Task: estimate the vdW-DF-cx result for CaMg3C6 (Pm) (remark: doubtful: it includes the strain energy of another functional's geometry).
Answer: energy relative to the composition-weighted average of Mg$_2$C$_3$ and Ca$_2$C$_3$ in their Pnnm forms 14.8 meV atom⁻¹